{"compound": "ordered AlSb₀.₅P₀.₅", "space_group": "No. 122", "method": "an optimally tuned hybrid with spin-orbit coupling", "calculated bandgap energy [eV]": 1.91}